First-principles data

Calculations on the Be–S complex (Be_Si–S_C) in 4H-SiC (4H polytype, charge +1, spin 1/2, on the hexagonal site of Si and the quasi-cubic site of C, about C1 symmetry, nucleus: Si with 4 C at 1.87 to 1.89 Å, 1.87 Å from the atom with the most spin, the lower in isotropic coupling's size of 2 such) with DD-PBE0 on HSE06 geometries (remark: the isotropic part lacks core polarization) yield a ²⁹Si Fermi contact term of 20.4 MHz and an axial spin-dipolar term b of the ²⁹Si A-tensor (A∥ = a_iso + 2b) of 0.45 MHz.